- an antiparallel bilayer of SnS2 on HfS2 in AbC BaC stacking, sites lettered from the bottom, anions in capitals, strained to a common lattice: HSE06-D3(BJ) on r2SCAN+rVV10 geometries (remark: not checked against measurements) electrostatic potential of the top vacuum region relative to the bottom one -34.6 mV